Simulation summary

- orthorhombic SrCu₂As₂ (space group Fmmm): DFT (PBE) a-axis length 5.940 Å, b 5.956 Å, c lattice constant 11.03 Å, crystallographic density D_x 6.206 g/cc, mean nearest-neighbor separation 2.651 Å, average distance from Cu to its 4 nearest neighbors 2.490 Å
- Pt3S2Se4 (space group P-3m1), Ga substituting for Pt (next to 6 Se), 1 in 12: PBE+D3(BJ) a-axis length 3.698 Å, c lattice constant 14.41 Å, average distance from the impurity site to the 6 nearest atoms 2.564 Å, relative variation of the volume per atom 0.509 %